Computed values

| formula | system | functional | remark | result |
|---|---|---|---|---|
| reaction Ni(CH2CHCH2)(Cp)* → Ni(cyclo[CCHCHCHCH])(CH2CHCH2)* + H* on Ni-terminated δ-Ni2Si(100) (axes b < a < c) precovered with 5.7 CH3 per nm² | periodic surface cell of 1.05 square nanometres | harmonic transition-state theory on r2SCAN+rVV10//rev-vdW-DF2 | the same calculation in rev-vdW-DF2 missed its lab check on clean surfaces' barriers; the layer rearranges into a higher form than its reference, and a lower one may exist; the barrier may be too low, as DFT didn't follow the whole path; may be too fast, as any rise to the separated fragments isn't counted | log10 k_fwd (s⁻¹) at 200 °C 7.5; log10 k_fwd (s⁻¹) at 300 °C 8.4; log10 k_fwd (s⁻¹) at 400 °C 9.0 |
| the reaction SiH2Cl2* → SiH2Cl* + Cl* on Si-terminated PtSi(011) (axes b < a < c) precovered with 4.4 PF3 per nm² | 1.58 nm² cell | harmonic transition-state theory on rev-vdW-DF2 | this method missed its lab check on clean surfaces' barriers; the layer has a lower arrangement that the search missed; the surface itself rearranges; the layer rearranges into a higher form than its reference, and a lower one may exist; the search may have missed a lower arrangement of the layer | log10 k_fwd (s⁻¹) at 200 °C 4.1; log10 k_fwd (s⁻¹) at 300 °C 5.4; log10 k_fwd (s⁻¹) at 400 °C 6.3; log₁₀ of the reaction probability per gas-surface collision at 300 °C, without blocking by the layer -8.5 |
| the reaction Ru(C2H4)Cp(CO)2* → RuCp(CO)2* + C2H4* on Ru(0001) | - | harmonic transition-state theory on optB88-vdW//rev-vdW-DF2 | the same calculation in rev-vdW-DF2 missed its lab check on barriers; a ligand is bound by another atom than usual; an adsorbate's ring lies on the surface, and has nearly left its metal; the path may rise further; only an estimate, as no saddle converged | log10 k_fwd (s⁻¹) at 200 °C 6.3; log10 k_fwd (s⁻¹) at 300 °C 7.4; log10 k_fwd (s⁻¹) at 400 °C 8.1 |
| the reaction SiH3N(CH3)2* → N(CH3)2* + SiH3* on Si-terminated NbSi2(10-12) precovered with 7.8 CH3 per nm² | 1.53 nm² cell | harmonic transition-state theory on optB88-vdW//rev-vdW-DF2 | the same calculation in rev-vdW-DF2 missed its lab check on clean surfaces' barriers; the surface itself rearranges; the saddle has no imaginary mode on a rigid slab; the layer rearranges into a higher form than its reference, and a lower one may exist; may include a further rebuilding of the surface; may be too fast, as any rise to the separated fragments isn't counted | log10 k_fwd (s⁻¹) at 200 °C -7.7; log10 k_fwd (s⁻¹) at 300 °C -4.8; log10 k_fwd (s⁻¹) at 400 °C -2.7 |